The band of the antisymmetric deformation of BH3 bonded to Si (2 modes per cell) at the reacting site after the step B2H6(g) → BH3* + BH3(g) (at an adatom and the nearest rest atom (bare Si and bare Si)) on clean Si(111)-2×2 with adatoms (1.5 nm² cell) was studied in PBEsol (remark: not checked against measurements; the product may have lower forms; rough, from few k-points), where its infrared intensity per cell, sum of the two in-plane polarizations equals 73 km/mol.